Simulation summary

Q: What does r²SCAN give for the ZnGa₄As₄S (11-20) surface (R3m) (4.0-Å-thick slab)?
A: The E_surf is 0.53 J/m2.